DFT results

[r²SCAN + T-matrix and Boltzmann transport] indium gallium zinc oxide (space group R3m, #160), sodium replacing gallium, ordered model, charge -2, no free-carrier scattering, 1e20 defects/cm³ (remark: this method missed its lab check on dopants that give free carriers; the defect's scattering is probably a little low; the real, disordered material conducts heat much less well): mean phonon-defect scattering rate from the force-constant change alone (1.5 THz) = 2.3 ns⁻¹
[r²SCAN + T-matrix and Boltzmann transport] 4H-silicon carbide (space group P63mc, #186), lanthanum replacing carbon, 4H polytype, hexagonal (h) C site, charge +3, La relaxed off the site, no free-carrier scattering, 1e20 defects/cm³ (remark: this method missed its lab check on dopants that give free carriers; the defect's scattering is probably a little low): mean phonon-defect scattering rate from the force-constant change alone (2 THz) = 0.81 ns⁻¹, mean phonon-defect scattering rate from the force-constant change alone (3 THz) = 5.9 ns⁻¹, mean phonon-defect scattering rate from the force-constant change alone (4 THz) = 49 ns⁻¹, mean phonon-defect scattering rate from the force-constant change alone (6 THz) = 200 ns⁻¹, mean phonon-defect scattering rate from the force-constant change alone (8 THz) = 230 ns⁻¹, mean phonon-defect scattering rate from the force-constant change alone (12 THz) = 200 ns⁻¹
[HSE06 (partly with r²SCAN force constants) + T-matrix and Boltzmann transport] diamond cubic silicon, nickel at a substitutional site, charge -1, 1 unpaired electron, no free-carrier scattering, 1e20 defects/cm³ (remark: the same calculation in r2SCAN missed its lab check on dopants that give free carriers; leaves out scattering by the defect's spin or reorientation; rough, as its electronic state depends on the k-points): mean phonon-defect scattering rate from the force-constant change alone (1 THz) = 32 ns⁻¹, mean phonon-defect scattering rate from the force-constant change alone (1.5 THz) = 620 ns⁻¹, mean phonon-defect scattering rate from the force-constant change alone (2 THz) = 120 ns⁻¹, mean phonon-defect scattering rate from the force-constant change alone (3 THz) = 240 ns⁻¹, mean phonon-defect scattering rate from the force-constant change alone (4 THz) = 150 ns⁻¹, mean phonon-defect scattering rate from the force-constant change alone (6 THz) = 110 ns⁻¹